Calculated properties

## Ru5Pt in P-62m, No. 189, neutral Ru-on-Pt antisite defect (Ru_Pt), Ru-rich limit, 36-atom supercell
GGA-PBEsol results
E_f: -0.17 eV

## Zr3C2 in R-3m, No. 166, neutral interstitial H (H_i), C-rich limit, 35-atom supercell
rev-vdW-DF2 results
remark: doubtful: it includes the strain energy of another functional's geometry
E_f: -0.79 eV

## CdHg3Te4 in I-42m, No. 121, neutral vacancy on the Cd sublattice (V_Cd), 32-atom supercell, referenced to the pure elements
BLYP results
remark: doubtful: it includes the strain energy of another functional's geometry
E_f: 1.30 eV

## CaPd4Al6 in P-6m2, No. 187, neutral native Pd interstitial (Pd_i), 33-atom supercell, referenced to the pure elements
vdW-DF-cx results
remark: doubtful: it includes the strain energy of another functional's geometry
E_f: 0.37 eV

## Co5Ga3Sn2 in P21/m, No. 11, neutral vacancy on the Sn sublattice (V_Sn) (8-fold site), 40-atom supercell, referenced to the pure elements
MACE-MPA-0 (machine-learned potential) results
E_f: 2.61 eV

## ZrRh6Ge4 in P-6m2, No. 187, neutral Rh-on-Ge antisite defect (Rh_Ge) (9-fold site), 33-atom supercell, referenced to the pure elements
PET-OMat-S (machine-learned potential) results
E_f: 3.59 eV

## Na2AuSn3 in P63/mmc, No. 194, neutral vacancy on the Na sublattice (V_Na) (16-fold site), 24-atom supercell, referenced to the pure elements
r²SCAN results
E_f: 1.19 eV

## NaAuPbTe2 in P-1, No. 2, neutral vacancy on the Na sublattice (V_Na), 30-atom supercell, referenced to the pure elements
r²SCAN+SOC results
remark: doubtful: it includes the strain energy of another functional's geometry
E_f: 2.42 eV

## AgHg2I5 in P1, No. 1, neutral vacancy on the I sublattice (V_I) (site 4 of 5), 32-atom supercell, referenced to the pure elements
MS0 results
remark: doubtful: it includes the strain energy of another functional's geometry
E_f: 1.47 eV

## Mg4Sc5Au in P4/mmm, No. 123, neutral vacancy on the Sc sublattice (V_Sc) (site 1 of 3), 40-atom supercell, referenced to the pure elements
GGA-PBEsol results
E_f: 1.47 eV

## ZrV3C4 in R-3m, No. 166, neutral vacancy on the vanadium sublattice (v_V) (site 1 of 2), 32-atom supercell, referenced to the pure elements
DFT-LDA results
remark: doubtful: it includes the strain energy of another functional's geometry
E_f: 6.50 eV

## Hf4IrZn3 in Pmmm, No. 47, neutral vacancy on the Hf sublattice (V_Hf) (next to 6 Hf, 2 Ir and 6 Zn), 32-atom supercell, referenced to the pure elements
HSE results
remark: doubtful: it includes the strain energy of another functional's geometry
E_f: 1.10 eV